Calculated properties

Hf2ON2 (space group I4/mmm), S on N's site, in the growth that favours it most by r²SCAN with HSE06 band edges => formation energy with Fermi level in mid gap 2.72 eV
NbOF3 (space group No. 63), chlorine at the oxygen position (Cl(O)), in the growth that favours it most by r²SCAN+rVV10 with HSE06 band edges (remark: further charges may be stable) => formation energy with Fermi level in mid gap -0.30 eV
LiHo3Ge2O8F2 (space group No. 15), oxygen-on-fluorine antisite defect (O(F)), in the growth that favours it most by r²SCAN with HSE06 band edges => formation energy with Fermi level in mid gap 0.45 eV
manganese aluminum silicide (MnAlSi) (space group No. 107), phosphorus at the silicon position (P(Si)), in the growth that favours it most by r²SCAN with HSE06 band edges (remark: further charges may be stable) => formation energy with Fermi level in mid gap 1.11 eV
silver indium sulfide (AgIn5S8) (space group No. 216), manganese at the indium position (Mn(In)), site 16e at 0.63 0.63 0.63, in the growth that favours it most by r²SCAN with HSE06 band edges => formation energy with Fermi level in mid gap 0.15 eV
ZrO2 (space group Pca21), Ba on Zr's site, in the growth that favours it most by r²SCAN with HSE06 band edges => formation energy with Fermi level in mid gap 2.53 eV
barium zirconium oxide (BaZrO3) (space group No. 167), native barium interstitial (Ba(i)), in the growth that favours it most by r²SCAN with HSE06 band edges => formation energy with Fermi level in mid gap 4.10 eV
BaSi2O5 (space group No. 62), neodymium at the barium position (Nd(Ba)), in the growth that favours it most by r²SCAN with HSE06 band edges (remark: further charges may be stable) => formation energy with Fermi level in mid gap -0.25 eV
orthorhombic perovskite LaYO3, lanthanum vacancy (V(La)), in the growth that favours it most by r²SCAN with HSE06 band edges => formation energy with Fermi level in mid gap -1.03 eV
ordered Cd0.75Zn0.25O (space group No. 31), native cadmium interstitial (Cd(i)), in the growth that favours it most by r²SCAN with HSE06 band edges (remark: further charges may be stable) => formation energy with Fermi level in mid gap -0.75 eV
magnesium titanium nitride (Mg4TiN4) (space group No. 2), titanium-on-magnesium antisite defect (Ti(Mg)), site 2i at 0.25 0.74 0.5, in the growth that favours it most by r²SCAN with HSE06 band edges (remark: further charges may be stable) => formation energy with Fermi level in mid gap -0.45 eV
BaHf(BO3)2 (space group No. 167), potassium at the barium position (K(Ba)), in the growth that favours it most by r²SCAN with HSE06 band edges (remark: further charges may be stable) => formation energy with Fermi level in mid gap -0.66 eV